Crystal, Space group, Case, Functional, Median free path of the heat carriers [nm], Median phonon group velocity (heat-carrying modes) [km s⁻¹], Median τph (heat carriers) [ps]
Ga3O7P, "R3m, no. 160", calculated at 300 K, r2SCAN, 34, 3.4, 10
SnNd2S5, "Pbam, no. 55", calculated at 600 K, r2SCAN, 6.1, 2.2, 2.8
Cr4ZnCuSe8, "F-43m, no. 216", calculated at 600 K, r2SCAN, 39, 2.3, 16
Hf5Ge3, P63/mcm, at 600 K, r2SCAN, 31, 2.4, 13
CdCa2P2, "Cmc2_1, no. 36", calculated at 600 K, r2SCAN, 20, 2.7, 6.2
MnMg5Se6, "C2/m, no. 12", calculated at 300 K, r2SCAN, 48, 3.0, 16
gamma-iron oxyhydroxide, "Cmc2_1, no. 36", calculated at 600 K, r2SCAN+U+rVV10, 26, 3.7, 5.7
SmKF4, "Pnma, no. 62", calculated at 600 K, r2SCAN, 6.5, 2.4, 2.6